* amorphous InGaZnO4 of low density (5.53 g/cm³), Zn atom (bonded to 4 O at 1.87 to 2.12 Å), defect-free, quenched sample 5: r²SCAN (remark: such values missed their lab check; a learned potential made the glass) quadrupole coupling C_Q of ⁶⁷Zn -23.9 MHz, field-gradient asymmetry η 0.67